{"compound": "InGaPSb", "space_group": "Pmm2", "method": "r2SCAN", "remark": "without LO-TO splitting", "highest optical phonon frequency at Γ [cm⁻¹]": 318}